crystal, symmetry, case, expt., theory, remark, result
L12 InNi3, -, "Mn substitutional on Ni, dopant: Mn, 16.7%", -, DFT (LDA), -, D(E) averaged from about 0.4 eV below to about 0.4 eV above EF 0.814 states/eV per atom; spin polarization ratio near the Fermi energy -34.81 %; total spin magnetic moment of the cell 4.916 Bohr magnetons; largest atomic spin magnetic moment 3.468 Bohr magnetons
tetragonal Zn2SeTe, "I-42d, No. 122", -, -, SG4, -, "elastic constant C33 78.31 GPa; elastic constant C44 34.46 GPa; isotropic Poisson ratio (VRH) 0.309; speed of sound (longitudinal, polycrystalline) 4.025 km s⁻¹; polycrystalline transverse sound velocity 2.118 km s⁻¹; elastic Debye temperature θD 241.1 K"
hexagonal Mn3Ge, "P63/mmc, No. 194", -, "a = 5.36, c = 4.32 Å (hexagonal DO19)", DFT-PBEsol, -, a 5.084 Å; cell length c 4.107 Å; density 8.577 g/cm^3; average nearest-neighbor distance ⟨dNN⟩ 2.478 Å; smallest interatomic separation 2.457 Å
trigonal Ba2SH2, "P-3m1, No. 164", "As substitutional on S, site fraction 1/6", -, DFT (LDA), doubtful: it includes the strain energy of another functional's geometry, substitution energy E_sub 3.53 eV